First-principles data

With PET-MAD-S 1.6 (machine-learned potential), we obtain for orthorhombic In8PCAs6 in #38 (far configuration) a pairwise interaction energy ΔE_int (positive = repulsive) of 0.171 eV.
Calculations on triclinic In4Al7GeP12 in #1 (middle pair) with r2SCAN+D3(BJ)-ATM (remark: doubtful: the reference from which the result counts may be unsound) yield a pairwise interaction energy ΔE_int (positive = repulsive) of -0.228 eV.
Calculations on monoclinic Sc4Cu4PO7 in #8 (small pair separation) with SevenNet-l3i5 (machine-learned potential) (remark: doubtful: the cells may differ in a second way, such as a distortion that only some of them made, so their differences needn't come from the stated change) yield a pairwise interaction energy ΔE_int (positive = repulsive) of -2.029 eV.
Calculations on triclinic Rb6Ag3Cr3Se2Cl16 in #1 (far configuration) with PET-OMat-S (machine-learned potential) yield a pairwise interaction energy ΔE_int (positive = repulsive) of -0.079 eV.
With r2SCAN meta-GGA, we obtain for triclinic Ir6Cu6Al11Ga in #1 (small pair separation) (remark: doubtful: the cells may differ in a second way, such as a distortion that only some of them made, so their differences needn't come from the stated change) a pairwise interaction energy ΔE_int (positive = repulsive) of -0.180 eV.
Calculations on monoclinic Ag4Cd2Sn2Te7Se in #8 (middle pair) with GAM (remark: doubtful: it includes the strain energy of another functional's geometry) yield a pairwise interaction energy ΔE_int (positive = repulsive) of -0.008 eV.
With r2SCAN meta-GGA, we obtain for Rb6Zr3S2F16 in P1 (middle pair) (remark: doubtful: it includes the strain energy of another functional's geometry) a pairwise interaction energy ΔE_int (positive = repulsive) of -2.824 eV.
With MACE-MPA-0 (machine-learned potential), we obtain for monoclinic Nb3Mo9S6As2Se16 in #8 (far configuration) (remark: doubtful: it includes the strain energy of another functional's geometry) a pairwise interaction energy ΔE_int (positive = repulsive) of 0.077 eV.
Calculations on monoclinic Y7LuAsP3Te4 in #12 (far configuration) with r2SCAN+SOC (remark: doubtful: it includes the strain energy of another functional's geometry) yield a pairwise interaction energy ΔE_int (positive = repulsive) of 0.023 eV.
Calculations on triclinic Sc3Hf9Al22Ga2 in #1 (middle pair) with HSE06 hybrid DFT (remark: doubtful: it includes the strain energy of another functional's geometry) yield a pairwise interaction energy ΔE_int (positive = repulsive) of -0.007 eV.
With DFT (PBEsol), we obtain for monoclinic Hg2B23P10As10Sb5 in #5 (far configuration) (remark: doubtful: the reference from which the result counts may be unsound) a pairwise interaction energy ΔE_int (positive = repulsive) of -0.606 eV.
With TM, we obtain for monoclinic Hg2Zn6SeS7 in #8 (small pair separation) (remark: doubtful: it includes the strain energy of another functional's geometry) a pairwise interaction energy ΔE_int (positive = repulsive) of 0.079 eV.
With r2SCAN+SOC, we obtain for tetragonal Cr7Ge in #123 (middle pair) (remark: doubtful: it includes the strain energy of another functional's geometry) a pairwise interaction energy ΔE_int (positive = repulsive) of -2.680 eV.
Calculations on Bi3Sb9Se10Cl2Te6 in P1 (middle pair) with DFT-LDA (remark: doubtful: it includes the strain energy of another functional's geometry) yield a pairwise interaction energy ΔE_int (positive = repulsive) of 0.079 eV.
Calculations on monoclinic HfZr5Al6 in #12 (middle pair) with r2SCAN+SOC (remark: doubtful: it includes the strain energy of another functional's geometry) yield a pairwise interaction energy ΔE_int (positive = repulsive) of -0.007 eV.
With r2SCAN+D3(BJ)-ATM+SOC, we obtain for monoclinic Ru2Zn11In in #5 (far configuration) (remark: doubtful: it includes the strain energy of another functional's geometry) a pairwise interaction energy ΔE_int (positive = repulsive) of -0.030 eV.
With r2SCAN meta-GGA, we obtain for rhombohedral Ir4SeO7 in #148 (small pair separation) (remark: doubtful) a pairwise interaction energy ΔE_int (positive = repulsive) of -1.417 eV.
With HSE06 hybrid DFT, we obtain for orthorhombic ZnIn5As5Sb in #42 (middle pair) (remark: doubtful: it includes the strain energy of another functional's geometry) a pairwise interaction energy ΔE_int (positive = repulsive) of 0.005 eV.
Calculations on monoclinic Ta4BiS7 in #12 (small pair separation) with HSE06+D3(BJ) (remark: doubtful: it includes the strain energy of another functional's geometry) yield a pairwise interaction energy ΔE_int (positive = repulsive) of -0.222 eV.
With r2SCAN meta-GGA, we obtain for Mg8PSe7 in Immm (close pair) a pairwise interaction energy ΔE_int (positive = repulsive) of -0.749 eV.
Calculations on triclinic Zr13V2Ni12Al3 in #1 (small pair separation) with SevenNet-0 (machine-learned potential) yield a pairwise interaction energy ΔE_int (positive = repulsive) of 0.521 eV.
Calculations on orthorhombic Ti2TaNbAl10Hg2 in #25 (small pair separation) with BLYP (remark: doubtful: it includes the strain energy of another functional's geometry) yield a pairwise interaction energy ΔE_int (positive = repulsive) of -0.813 eV.
Calculations on monoclinic Cs3Ca3SeI8 in #8 (far configuration) with DFT (PBEsol) (remark: doubtful: the reference from which the result counts may be unsound) yield a pairwise interaction energy ΔE_int (positive = repulsive) of 0.007 eV.
With r2SCAN+D3(BJ)-ATM, we obtain for hexagonal VIn7Se8 in #187 (small pair separation) a pairwise interaction energy ΔE_int (positive = repulsive) of 1.312 eV.
Calculations on triclinic AlCo7Si8 in #1 (middle pair) with r2SCAN+rVV10 (remark: doubtful: it includes the strain energy of another functional's geometry) yield a pairwise interaction energy ΔE_int (positive = repulsive) of 0.167 eV.
Calculations on trigonal Zr9Si15Ge2C22 in #143 (small pair separation) with SevenNet-0 (machine-learned potential) (remark: doubtful: the cells may differ in a second way, such as a distortion that only some of them made, so their differences needn't come from the stated change) yield a pairwise interaction energy ΔE_int (positive = repulsive) of 0.994 eV.
Calculations on orthorhombic VIn15 in #42 (middle pair) with DFT (PBEsol) (remark: doubtful: the cell, or its vacuum, may be too small for this result) yield a pairwise interaction energy ΔE_int (positive = repulsive) of -0.293 eV.
Calculations on triclinic Cs6Pt3CP5 in #1 (small pair separation) with WC (remark: doubtful: it includes the strain energy of another functional's geometry) yield a pairwise interaction energy ΔE_int (positive = repulsive) of -1.665 eV.
Calculations on La5ZrZn6Sn6 in P3 (far pair) with HSE06 hybrid DFT (remark: doubtful: it includes the strain energy of another functional's geometry) yield a pairwise interaction energy ΔE_int (positive = repulsive) of -0.585 eV.
Calculations on monoclinic TiIn7As5Sb3 in #8 (small pair separation) with r2SCAN+D3(BJ) (remark: doubtful: it includes the strain energy of another functional's geometry) yield a pairwise interaction energy ΔE_int (positive = repulsive) of -0.165 eV.
With HSE06 hybrid DFT, we obtain for Ti11PdIr4 in Cc (far pair) (remark: doubtful: it includes the strain energy of another functional's geometry) a pairwise interaction energy ΔE_int (positive = repulsive) of 0.218 eV.
With HISS, we obtain for cubic CoRh7Al8 in #227 (far configuration) (remark: doubtful: it includes the strain energy of another functional's geometry) a pairwise interaction energy ΔE_int (positive = repulsive) of 0.002 eV.